ordered GaSe₀.₅S₀.₅, 2D form; PBEsol+D3(BJ); me* 0.19 m_0
In₂Sc₂YN₅ in Immm, orthorhombic; rev-vdW-DF2; me* 0.32 m_0
zirconium tetrabromide in P2/c, monoclinic, using the ZrCl₄ cell parameters; rev-vdW-DF2; me* 1.44 m_0
BiLi₂AsF₁₂ in P1̄, triclinic, +1.6% equibiaxial strain in (001); r²SCAN; me* 1.98 m_0
ordered Zr₀.₇₅Ti₀.₂₅O₂ in P4/mmm, tetragonal; r²SCAN (remark: doubtful); me* 1.96 m_0
Al₃In₂Sc₃N₈ in C2/m, monoclinic; GGA-PBEsol (remark: doubtful: the differences between the cells may be largely numerical noise or rounding); me* 0.53 m_0
LuGaAl2O6 in R3; LAK; me* 0.39 m_0
HfSSe in C2/m, monoclinic; PBE+D3(BJ) (remark: doubtful); me* 0.43 m_0
ZnMg₅Te₆ in P31m, trigonal; r²SCAN; me* 0.20 m_0
ZrTiSi₂O₈ in I4̄m2, tetragonal; GGA-PBE (remark: doubtful); me* 3.81 m_0
PbZrSr₂O₆ in P4mm, tetragonal; SCAN; me* 0.26 m_0
GaInY₂O₆ in P6̄m2, hexagonal, +1% equibiaxial strain in (101̄0); GGA-PBEsol; me* 0.37 m_0
ZrSi₅N₈ in R3̄m, rhombohedral; GGA-PBEsol; me* 0.47 m_0
NbTaCs₂O₆ in Pmm2, orthorhombic; GGA-PBE (remark: doubtful); me* 0.52 m_0
MgSnO₂ in P4mm, tetragonal; GGA-PBEsol; me* 0.49 m_0
GaAl2As3 in Imm2; GGA-PBEsol (remark: doubtful); me* 0.32 m_0
Sn₂OF₂ in C2/m, monoclinic; LDA; me* 0.77 m_0
ordered MoS₀.₂₅Se₁.₇₅ in P3m1, trigonal, -1% equibiaxial strain in (0001); rev-vdW-DF2; me* 0.59 m_0
NbBiBa₂O₆ in Pmm2, orthorhombic; rVV10 (remark: doubtful); me* 3.23 m_0
ordered W₀.₇₅Mo₀.₂₅O₃ in Amm2, orthorhombic, uniaxial [010] strain of +1.2%; GGA-PBE (remark: doubtful); me* 0.24 m_0
Cs2Au2I3Cl3 in Fmm2, -1.2% uniaxial strain along [001]; GGA-PBE; me* 0.34 m_0
Al₂GaInO₆ in R3, rhombohedral, uniaxial [0001] strain of +2.4%; GGA-PBEsol; me* 0.30 m_0
GaScYN₃ in P3m1, trigonal, uniaxial [112̄0] strain of +1%; revPBE (remark: doubtful); me* 0.35 m_0
SrBaLi₂Cl₆ in P4/mmm, tetragonal; GGA-PBEsol; me* 0.50 m_0
ScInN2 in I41/amd; LDA; me* 0.33 m_0
Cd₃PbTe₄ in R3m, rhombohedral; r²SCAN; me* 0.19 m_0
TaZrCaKO₆ in F4̄3m, cubic; RPBE; me* 0.48 m_0
TiSi₅C₆ in R3, rhombohedral; rev-vdW-DF2; me* 0.68 m_0
Zn₅S₂Se₂Te in I4̄m2, tetragonal; LDA; me* 0.11 m_0
Sr2HfPbO6 in Pmm2; GGA-PBEsol; me* 0.26 m_0
tantala in Pmm2, orthorhombic, +1.6% equibiaxial strain in (001); LDA; me* 0.54 m_0
ordered Ge₁.₅Si₁.₅N₄ in Pm, monoclinic, uniaxial [010] strain of -0.75%; GGA-PBEsol; me* 0.38 m_0